First-principles data

Formula, Symmetry, Theory, Result
trigonal NaAgGeF6, P-31c, DFT-r2SCAN, energy above the hull (EAH) 17 meV per atom; cohesive energy 3.93 eV/atom; ρ 4.19 g/cc
tetragonal Ba2Pt4Ga3Al, P-4m2, DFT-r2SCAN, average Bader charge of Ba 1.29 e; average Bader charge of Pt -1.42 e; average Bader charge of Ga 0.47 e; average Bader charge of Al 1.69 e